Computed values

With HSE06, we obtain for Bi on Ge's site next to S on Ge's site in diamond-cubic Ge [Fd-3m] (at the measured lattice, charge 0, spin 1/2, about Cs symmetry, nucleus: S with 3 Ge at 2.31 to 2.67 Å, part of the defect, 2.67 Å from the atom with the most spin) (remark: this charge is never the stable one; sensitive to the k-mesh; the isotropic part lacks core polarization) a principal ³³S hyperfine value (smallest in size) of 79.5 MHz, a principal ³³S hyperfine value (middle in size) of 80.7 MHz and a principal ³³S hyperfine value (largest in size) of 110 MHz.
Calculations on a sulfur-for-oxygen substitution adjacent to a tin-for-hafnium substitution (S_{O}–Sn_{Hf}) in monoclinic HfO2 [P21/c] (charge +1, spin 1/2, on the O site with 3 Hf at a mean 2.08 Å, about C1 symmetry, nucleus: S with 1 Sn at 2.33 Å, 2 O at 2.37 to 2.61 Å and 3 Hf at 2.48 to 2.88 Å, part of the defect and with the most spin) with HSE06 (remark: this charge is never the stable one; the isotropic part lacks core polarization) yield a principal ³³S hyperfine value (smallest in size) of -21.9 MHz, a principal ³³S hyperfine value (middle in size) of -23.4 MHz and a principal ³³S hyperfine value (largest in size) of 131 MHz.